Calculated properties

Compound; Symmetry; System; Method; Remark; Calculated band gap [eV]; experiment
Pb2HfZrO6; Fm-3m; on the lattice of Pb2HfTiO6; rSCAN; -; 2.93; -
Ba2LaIrO6; C2/m; +0.5% biaxial strain in the (001) plane; PBEsol; -; 0.00; -
C6H4F4I2N2; P-1; -; DD-r2SCANH; -; 6.39; -
Cu2ZnSiTe4; Ama2; -; HSE06; -; 1.06; Cu2ZnSiTe4 (stannite, I-42m): band gap 1.47 eV (300 K, direct)
Zn2SnAs3; Cm; Imm2 order; HSE06; -; 0.00; -
CdPt5Pd2; I4/mmm; +3.6% shear strain between [001] and [100]; TASK; -; 0.00; -
Ca4Fe4P4CN3; I4mm; -; PBEsol+DMFT; -; 0.00; -
Ti2Co2Ag; P4/mbm; on the lattice of Hf2Co2Ag; r2SCAN+rVV10; -; 0.00; -
SbAs3Te6; P2_1/m; +3.6% biaxial strain in the (001) plane; r2SCAN; -; 0.38; -
C14H10P4; P-1; -; revPBE0; -; 3.47; -
CoPdSi4; R-3m; -; r2SCAN+rVV10; -; 0.00; -
Ag4La3SbO4S4; I4mm; -; MS2; -; 1.90; -
Mn3WO6; R-3; -; HSEsol; not the ground state; 2.34; -
Ti4GaSn; P-6m2; -; LDA; -; 0.00; -
Sc2FeCo3; R-3m; -; TASK; -; 0.00; -
Pd2AgSn; P4/mmm; -; r2SCAN; doubtful: it relaxed to a cell whose proportions differ from the given one's by over 8%; 0.00; -
CsCoCl3; P63/mmc; +2.25% biaxial strain in the (0001) plane; HSE03; -; 2.90; -
Fe2NiSn; P4/mmm; on the lattice of Ir2NiSn; r2SCAN; -; 0.00; -
Nb2Ru3Sn2; R3m; +1.5% shear strain between [1-100] and [11-20]; r2SCAN; -; 0.24; -
Ca2MnSbO6; C2/m; +2.4% shear strain between [001] and [010]; r2SCANh; not the ground state; 2.02; -
Cr8N; P42/mnm; -; HISS; -; 0.00; -
HfZrIr2Co2In2; P-4m2; -2.4% biaxial strain in the (001) plane, other dimensions held; v2-sregTM; -; 0.00; -
Mg3In2Si3; Immm; -; SG4; -; 0.00; -
Li4CdN2; C2/m; -; LDA; -; 0.54; -